MgBeSe2 (P3m1), (11-20) surface, 9.7 Å film
functional: r²SCAN
mean NN distance: 2.287 Å
film thickness (nucleus to nucleus): 8.479 Å
minimum interatomic distance: 2.151 Å

Rh3Sn4 (R-3m), (11-20) surface, 10.2 Å film
functional: r²SCAN
mean NN distance: 2.615 Å
film thickness (nucleus to nucleus): 8.709 Å
minimum interatomic distance: 2.570 Å

La2In (Pnma), (010) surface, 11.1 Å film
functional: r²SCAN
mean NN distance: 3.356 Å
film thickness (nucleus to nucleus): 8.815 Å
minimum interatomic distance: 3.256 Å

Hf3RuPd2 (P4/mmm), (110) surface, 4.5 Å film
functional: r²SCAN
mean NN distance: 2.627 Å
film thickness (nucleus to nucleus): 2.289 Å
minimum interatomic distance: 2.601 Å

tetragonal CdLi2SiS4 (I-4, #82), (100) surface plane, 14.0 Å thick film
functional: HSE
mean NN distance: 2.237 Å
film thickness (nucleus to nucleus): 13.77 Å
minimum interatomic distance: 2.076 Å

tetragonal ZnMgSr (P4/nmm, #129), (101) surface plane, 7.9 Å thick film
functional: r²SCAN
mean NN distance: 2.921 Å
film thickness (nucleus to nucleus): 6.837 Å
minimum interatomic distance: 2.689 Å

RuRh4Pt4, (100) film, about 8 Å thick (on the ordered crystal's own axes), with Ni for the outermost Pt
functional: GGA-PBEsol
mean NN distance: 2.533 Å
separation of the outermost nuclei along the surface normal: 6.489 Å
first-neighbor distance from a substitutional site to the film's host atoms: 2.504 Å

trigonal CuPd2Pt3 (P-3m1, #164), (10-10) surface plane, 4.7 Å thick film
functional: r²SCAN
mean NN distance: 2.586 Å
film thickness (nucleus to nucleus): 4.353 Å
minimum interatomic distance: 2.518 Å

rhombohedral Pb3MgS4 (R-3m, #166), (11-20) surface plane, 6.1 Å thick film
functional: HSE
mean NN distance: 2.599 Å
film thickness (nucleus to nucleus): 4.148 Å
minimum interatomic distance: 2.358 Å

wolframite-type MoMgO4, (010) surface plane, 11.4 Å thick film
functional: HSE
mean NN distance: 1.827 Å
film thickness (nucleus to nucleus): 10.04 Å
minimum interatomic distance: 1.745 Å

monoclinic AlIn2F6 (C2/m, #12), (010) surface plane, 14.5 Å thick film
functional: r²SCAN
mean NN distance: 1.872 Å
film thickness (nucleus to nucleus): 13.17 Å
minimum interatomic distance: 1.788 Å

monoclinic CuHf2Ge2 (C2/m, #12), (010) surface plane, 3.8 Å thick film
functional: r²SCAN
mean NN distance: 2.552 Å
film thickness (nucleus to nucleus): 2.568 Å
minimum interatomic distance: 2.454 Å

triclinic GaCsCl3 (P-1, #2), (010) surface plane, 13.3 Å thick film
functional: GGA-PBEsol
mean NN distance: 2.476 Å
film thickness (nucleus to nucleus): 11.59 Å
minimum interatomic distance: 2.211 Å

tetragonal CuCsF3 (I4/mcm, #140), (100) surface plane, 9.7 Å thick film
functional: r²SCAN
mean NN distance: 2.078 Å
film thickness (nucleus to nucleus): 8.687 Å
minimum interatomic distance: 1.800 Å

orthorhombic Al4GaPAs4 (Imm2, #44), (100) surface plane, 8.0 Å thick film
functional: HSE
mean NN distance: 2.397 Å
film thickness (nucleus to nucleus): 6.503 Å
minimum interatomic distance: 2.322 Å

VSiO3, (001) film, about 10 Å thick (on the ordered crystal's own axes), with Se for the outermost O
functional: GGA-PBEsol
mean NN distance: 1.830 Å
separation of the outermost nuclei along the surface normal: 10.84 Å
first-neighbor distance from a substitutional site to the film's host atoms: 2.279 Å

monoclinic V2Te3 (C2/m, #12), two-dimensional (2D) nanosheet, 2-layer
functional: r2SCAN+D3(BJ)
mean NN distance: 2.661 Å
separation of the outermost nuclei along the surface normal: 11.92 Å
mean interlayer distance: 7.293 Å

tetragonal SnIr2U2 (P4/mbm, #127), (100) surface plane, 3.8 Å thick film
functional: GGA-PBEsol
mean NN distance: 2.645 Å
film thickness (nucleus to nucleus): 2.051 Å
minimum interatomic distance: 2.611 Å

tetragonal In4Rh (P4/mmm, #123), (001) surface plane, 6.0 Å thick film
functional: r²SCAN
mean NN distance: 2.748 Å
film thickness (nucleus to nucleus): 3.131 Å
minimum interatomic distance: 2.748 Å

Pt4MoW, (110)-oriented film, ≈8 Å thick, Mo → V substitution at the outermost Mo sites
functional: GGA-PBEsol
mean NN distance: 2.617 Å
separation of the outermost nuclei along the surface normal: 5.770 Å
first-neighbor distance from a substitutional site to the film's host atoms: 2.566 Å

monoclinic Ru2GeSi (P2_1, #4), (001) surface plane, 4.8 Å thick film
functional: r²SCAN
mean NN distance: 2.430 Å
film thickness (nucleus to nucleus): 3.689 Å
minimum interatomic distance: 2.365 Å

hexagonal CuNbSe2 (P6_3mc, #186), (11-20) surface plane, 5.3 Å thick film
functional: r²SCAN
mean NN distance: 2.401 Å
film thickness (nucleus to nucleus): 4.155 Å
minimum interatomic distance: 2.316 Å

orthorhombic Zn3AuCa (Cmcm, #63), (110) surface plane, 10.2 Å thick film
functional: r²SCAN
mean NN distance: 2.638 Å
film thickness (nucleus to nucleus): 8.343 Å
minimum interatomic distance: 2.505 Å

monoclinic CuNi3 (C2/m, #12), (010) surface plane, 6.2 Å thick film
functional: GGA-PBEsol
mean NN distance: 2.374 Å
film thickness (nucleus to nucleus): 4.925 Å
minimum interatomic distance: 2.341 Å